Ga4TeSeS2 [R3m]
functional: r2SCAN+D3(BJ)
mean electron mass: 0.19 m_e

Ca3Cd2P4 [C2/m]
functional: SevenNet-0 (machine-learned potential)
remark: without LO-TO splitting
top optical phonon: 375 cm-1

IrSi [P4/nmm]
functional: hybrid DFT (HSE06)
density of states within about 0.2 eV of the Fermi level: 0.451 states/eV per atom
mean Fermi velocity: 6.619 10⁵ m/s

Ba2SrSnO [P4/mmm]
functional: LAK
volume: 32.2 Å³/atom

Ni3Ag [Pm-3m], on the lattice of Ni3In
functional: r2SCAN+SOC
net moment: 0.45 μB/atom

Y6Zn4GaSn [C2/m]
functional: vdW-DF-cx
density of states within about 0.4 eV of the Fermi level: 0.701 states/eV per atom

alpha-Ta2C [P-3m1], under biaxial strain of +0.8% in the (11-20) plane
functional: DFT (PBEsol)
remark: without LO-TO splitting
top optical phonon: 667 cm-1

Hg2Zn4Se3Te3 [P3m1]
functional: PET-OMAD-S (machine-learned potential)
remark: without LO-TO splitting
top optical phonon: 221 cm-1

InGa2Al3Sb6 [P3m1], under biaxial strain of +1% in the (11-20) plane
functional: PET-MAD-S 1.6+D3(BJ) (machine-learned potential)
remark: without LO-TO splitting
top optical phonon: 321 cm-1

Hf3TaC4 [P4/mmm]
functional: hybrid DFT (HSE06)
density of states within about 0.2 eV of the Fermi level: 0.191 states/eV per atom

ScKF4 [P4/mmm], fixed ScAgF4 cell
functional: HSE06+BSE
binding energy of the lowest direct exciton: 2.335 eV
energy of the lowest bright exciton: 6.196 eV
refractive index at 589 nm with excitons: 1.594

Ba3GeO [Pm-3m]
functional: MACE-MPA-0 (machine-learned potential)
energy of formation: -1.30 eV/atom

CrGeS2 [R-3m], on the lattice of CrSnS2
functional: DFT (r2SCAN)
net moment: 0.71 μB/atom

NaIrTe2 [P63/mmc], +1.5% biaxial strain in the (0001) plane, other dimensions held
functional: DFT (LDA)
computed band gap: 0.28 eV

Ga2Sb [P63/mmc], +2.4% uniaxial strain along [0001], other dimensions held
functional: hybrid DFT (HSE06)
computed band gap: 0.00 eV

BaPtTe [P-6m2]
functional: PET-OMat-S (machine-learned potential)
energy of formation: -1.12 eV/atom

CaIn2O4 [Fd-3m]
functional: hybrid DFT (HSE06)
remark: doubtful: it includes the strain energy of another functional's geometry
energy of formation: -2.04 eV/atom

MgNiO2 [I41/amd]
functional: DFT (PBEsol)
remark: not the ground state; without LO-TO splitting
top optical phonon: 483 cm-1

Nb4RuMo3 [P4/mmm]
functional: PET-MAD-S 1.6 (machine-learned potential)
remark: without LO-TO splitting
top optical phonon: 259 cm-1

SrCa3O4 [Pm-3m], under biaxial strain of +2% in the (001) plane
functional: DFT (r2SCAN)
computed smallest direct gap: 3.744 eV

Sc2AgF8 [C2/m]
functional: DFT (r2SCAN)
mean distance from the Sc site to its 8 nearest neighbours: 2.157 Å

Ag7Cu [Fmmm]
functional: DFT (PBEsol)
lowest optical phonon at the zone centre (negative if imaginary): 66.47 cm⁻¹

Lu2NS [P63/mmc]
functional: PET-OMat-S (machine-learned potential)
bulk modulus: 123 GPa

MnSi2 [P6422]
functional: optPBE-vdW
lowest optical phonon at the zone centre (negative if imaginary): 115.7 cm⁻¹